gas-phase dissociation TeMe(NEt2) → TeMe + NEt2 by r²SCAN-D4//ωB97X-D3(BJ) (remark: not checked against measurements) -> BDE at 0 K 1.43 eV
gas-phase dissociation WCl5(OSiMe3) → WCl5 + OSiMe3 by ωB97M-V//ωB97X-D3(BJ) (remark: not checked against measurements) -> BDE at 0 K 3.36 eV
gas-phase dissociation In(NH2)(NHtBu)2 → In(NH2)(NHtBu) + NHtBu by ωB97M-V//ωB97X-D3(BJ) (remark: not checked against measurements) -> BDE at 0 K 2.86 eV
gas-phase dissociation Si(OMe)3(dmae) → Si(OMe)3 + dmae, dmae: 2-dimethylaminoethoxo by B2GP-PLYP-D3(BJ)//ωB97X-D3(BJ) (remark: not checked against measurements) -> BDE at 0 K 5.40 eV
gas-phase dissociation CoCl2(NHMe2) → CoCl2 + HNMe2 by CCSD(T)//ωB97X-D3(BJ) (remark: not checked against measurements) -> BDE at 0 K 1.46 eV
the gas-phase dissociation ZrCl3(NSi2H6) → ZrCl2(NSi2H6) + Cl by CCSD(T)//ωB97X-D3(BJ) (remark: not checked against measurements) -> BDE at 0 K 5.00 eV
gas-phase ZrF4(C2H4) fragmentation yielding ZrF4 and C2H4 by CCSD(T)//ωB97X-D3(BJ) (remark: not checked against measurements) -> BDE at 0 K 0.31 eV
gas-phase dissociation BMe2Ph → BMePh + CH3 by CCSD(T)//ωB97X-D3(BJ) (remark: not checked against measurements) -> BDE at 0 K 4.41 eV
gas-phase dissociation GeHEt3 → GeHEt2 + C2H5 by CCSD(T)//ωB97X-D3(BJ) (remark: not checked against measurements) -> BDE at 0 K 3.29 eV
the gas-phase dissociation SeCl(NHtBu) → SeCl + NHtBu by B2GP-PLYP-D3(BJ)//ωB97X-D3(BJ) (remark: not checked against measurements) -> BDE at 0 K 2.56 eV
symmetric cleavage of the isolated [AlI3]2 dimer into two neutral AlI3 units by CCSD(T)//ωB97X-D3(BJ) (remark: not checked against measurements) -> BDE at 0 K 0.97 eV
the gas-phase dissociation ScCl3(thf) → ScCl2(thf) + Cl, thf: tetrahydrofuran by ωB97M-V//ωB97X-D3(BJ) (remark: not checked against measurements) -> BDE at 0 K 5.21 eV
gas-phase dissociation Cr(CO)4(NMe3) → Cr(CO)4 + NMe3 by B2GP-PLYP-D3(BJ)//ωB97X-D3(BJ) (remark: not checked against measurements) -> BDE at 0 K 1.85 eV
the gas-phase dissociation Fe(CO)3(PF3) → Fe(CO)3 + PF3 by ωB97M-V//ωB97X-D3(BJ) (remark: not checked against measurements; a ground state's spin is unsure) -> BDE at 0 K 1.29 eV
Ru(CO)4·py(g) → Ru(CO)4(g) + py(g), py: pyridine by PBE0-D3(BJ)//ωB97X-D3(BJ) (remark: not checked against measurements) -> BDE at 0 K 1.06 eV
the gas-phase dissociation PdCl2(cod) → PdCl(cod) + Cl, cod: 1,5-cyclooctadiene by r²SCAN-D4//ωB97X-D3(BJ) (remark: not checked against measurements) -> BDE at 0 K 3.12 eV
the gas-phase dissociation MnCp(CO)(PH3) → MnCp(CO) + PH3 by B2GP-PLYP-D3(BJ)//ωB97X-D3(BJ) (remark: not checked against measurements; a ground state's spin is unsure; spin-contaminated) -> BDE at 0 K 0.82 eV
the gas-phase dissociation IrCp(vtms)(CO) → IrCp(CO) + SiMe3(vinyl), vtms: vinyltrimethylsilane by PBE0-D3(BJ)//ωB97X-D3(BJ) (remark: not checked against measurements; a ground state's spin is unsure) -> BDE at 0 K 2.80 eV
gas-phase dissociation WO2Et2 → W(O)Et2 + O by CCSD(T)//ωB97X-D3(BJ) (remark: not checked against measurements; a ground state's spin is unsure) -> BDE at 0 K 7.66 eV
gas-phase dissociation BMe3(OMe2) → BMe3 + Me2O by ωB97M-V//ωB97X-D3(BJ) (remark: not checked against measurements) -> BDE at 0 K 0.18 eV
gas-phase dissociation La(OH)(OEt)2 → La(OEt)2 + OH by B2GP-PLYP-D3(BJ)//ωB97X-D3(BJ) (remark: not checked against measurements) -> BDE at 0 K 5.09 eV
dissociation of NbCl5(OH2) into NbCl4(OH2) and Cl in the gas phase by CCSD(T)//ωB97X-D3(BJ) (remark: not checked against measurements) -> BDE at 0 K 2.88 eV